Calculated properties

1T-GeS2 (P-3m1), carriers: electrons; full matrix elements in PBEsol, on HSE06's bands; electron mobility μ$_e$ (full matrix elements) 81 cm²/(V s)
KYTe2 (R-3m), carriers: electrons; full matrix elements in PBEsol, on HSE06's bands; electron mobility μ$_e$ (full matrix elements) 52 cm²/(V s)
BeAlPTe (R3m, no. 160), carriers: electrons; full matrix elements in PBEsol, on HSE06's bands; electron mobility μ$_e$ (full matrix elements) 480 cm²/(V s)
TlScSe$_2$ (R$\bar{3}$m, no. 166), carriers: electrons; full matrix elements in PBEsol, on HSE06's bands; electron mobility μ$_e$ (full matrix elements) 23 cm²/(V s)
alpha-PbO2-type GeO$_2$, carriers: electrons; full matrix elements in PBEsol, on HSE06's bands; electron mobility μ$_e$ (full matrix elements) 540 cm²/(V s)
BeP$_2$ (Pna2$_1$, no. 33), carriers: electrons; full matrix elements in PBEsol, on HSE06's bands; electron mobility μ$_e$ (full matrix elements) 600 cm²/(V s)
Cd$_4$BeTe$_5$ (I$\bar{4}$, no. 82); full matrix elements in PBEsol, on HSE06's bands; electron mobility μ$_e$ (full matrix elements) 1000 cm²/(V s)
ordered Ge$_{0.75}$Si$_{0.25}$O$_2$ (Immm, no. 71), carriers: electrons; full matrix elements in PBEsol, on HSE06's bands; electron mobility μ$_e$ (full matrix elements) 360 cm²/(V s)
ErTeI (Pmmn); full matrix elements in PBEsol, on HSE06's bands; electron mobility μ$_e$ (full matrix elements) 22 cm²/(V s)
BaSrB4C4 (I422), carriers: electrons; full matrix elements in PBEsol, on HSE06's bands; electron mobility μ$_e$ (full matrix elements) 100 cm²/(V s)
Be$_4$GeO$_6$ (P3, no. 143), carriers: electrons; full matrix elements in PBEsol, on HSE06's bands; electron mobility μ$_e$ (full matrix elements) 130 cm²/(V s)
In$_2$S$_3$ (R$\bar{3}$c, no. 167); full matrix elements in PBEsol, on HSE06's bands; electron mobility μ$_e$ (full matrix elements) 920 cm²/(V s)